Computed values

formula, method, remark, nearest-neighbour distance to Mo at the saddle point for the most facile hop [angstrom], height above the topmost atom of the clean surface at the saddle point of the lowest-barrier hop [angstrom], Bader charge in the transition state (TS) of the easiest hop [e], magnitude of the adatom's Hirshfeld spin moment at the transition state of the lowest-barrier hop [Bohr magnetons]
single Ru adatom on the Mo(100) surface, PBEsol, a lower site may have been missed, 2.28, 1.86, -0.49, 0.00